DFT results

## a C dangling bond (backed by three Si) near the interface of SiO2 on 4H-SiC(1-100), 1.2 Å into the 4H-SiC from interface 2, total charge 0, reaction: C• + H2 → C-H + H
r2SCAN + harmonic transition-state theory results
remark: one path at one site in one model; only H's modes are counted; no tunnelling; the same calculation in HSE06 missed its lab check
k$_{H}$/k$_{D}$ for the forward reaction at 125 °C: 3.2
k$_{H}$/k$_{D}$ for the forward reaction at 400 °C: 2.5
KIE (k$_{H}$/k$_{D}$) of the reverse reaction at 125 °C: 2.2
KIE (k$_{H}$/k$_{D}$) of the reverse reaction at 400 °C: 1.8